Calculated properties

When the Mn-Rh-Zn-Ga compound MnRhZnGa (F-43m, no. 216) is calculated with r²SCAN, the energy of formation is -0.43 eV per atom.
When CCaFKO3 (P-6m2, no. 187) is calculated with r²SCAN, the gap slope with pressure is 42.9 meV/GPa, the computed gap slope with log volume is -2.55 eV, the computed least direct gap slope with log volume is -2.56 eV and the hydrostatic bulk modulus is 59.5 GPa.
When the cobalt neptunium fluoride CoNpF6 (R-3m, no. 166) is calculated with r²SCAN+U, the other spins edge below the valence band top is 0.11 eV and the other spins edge above the conduction band bottom is 0.37 eV.
When the Ag-Al compound Ag6Al5 (P-1, no. 2) is calculated with r²SCAN, the permittivity at 633 nm (ε1) is -19 and the permittivity at 633 nm (ε2) is 19.
When Y2Rh3Pt (R-3m) is calculated with r²SCAN, the states at the Fermi level is 0.65 per eV per atom.
When the thallium indium bromide Tl3InBr6 (P42/m, no. 84) is calculated with r²SCAN+rVV10, the mean Bader charge (Tl) is 0.72 e, the mean Bader charge (In) is 1.53 e and the mean Bader charge (Br) is -0.61 e.
When the Ca-Pd-Zn-Al compound Ca2Pd3ZnAl4 (P-4m2, no. 115) is calculated with r²SCAN, the absorption of a small sphere in water (400 to 700 nm) is 32 μm²/μm³ and the absorption of a small sphere in water (700 to 1350 nm) is 2.9 μm²/μm³.
We ran r²SCAN+rVV10 on the copper gold telluride CuAuTe (C2/m, no. 12) and found that its volume is 21.4 Å³ per atom.